Crystal; Space group; Case; Theory; Remark; max. power factor/τ (T = 300 K) [×10¹⁰ W/(m K² s)]; max. power factor/τ (T = 600 K) [×10¹⁰ W/(m K² s)]; max. power factor/τ (T = 900 K) [×10¹⁰ W/(m K² s)]
O5 S1 Te1; #2; conduction electrons; HSE06 with spin–orbit coupling; The electrons are so heavy that they may hop rather than move in bands, which the calculation assumes; 4.1; 3.8; 3.4